According to DFT (r2SCAN), an In atom (neighbours O at 2.11, 2.12, 2.15, 2.22, 2.24 and 2.42 Å; nearest metal Zn at 2.93 Å; 4.68 Å from the defect) at an O vacancy (charge +1; the missing O was bonded to 1 Ga and 3 Zn; nearest metals Ga at 1.9 Å, Zn at 2.1 Å, Zn at 2.8 Å, Zn at 3.1 Å and Ga at 3.3 Å) in amorphous InGaZnO₄ generated with a cooling rate of 3 K/ps (remark: a learned potential made the glass; it may ionize in a larger cell; this form is never the stable one in HSE06) has a s-orbital spin population in the atom's PAW sphere of 0.002 electrons, a p-electron spin moment of the atom within its PAW sphere of 0.001 electrons and a d-orbital spin population in the atom's PAW sphere of 0.000 electrons.
According to DFT (r2SCAN), a Zn atom (neighbours O at 1.87, 1.90 and 1.96 Å; nearest metal In at 2.80 Å; 2.21 Å from the defect) at an O vacancy holding one H (charge 0; as H on metal; the missing O was bonded to 2 Ga and 1 Zn; nearest metals In at 1.9 Å, Zn at 2.2 Å, Ga at 2.7 Å, In at 3.0 Å and Ga at 3.1 Å) in amorphous In-Ga-Zn oxide (In:Ga:Zn = 1:1:2) (remark: a learned potential made the glass; it may ionize in a larger cell; this form is never the stable one in HSE06) has a s-orbital spin population in the atom's PAW sphere of 0.012 electrons, a p-electron spin moment of the atom within its PAW sphere of 0.017 electrons and a d-orbital spin population in the atom's PAW sphere of 0.013 electrons.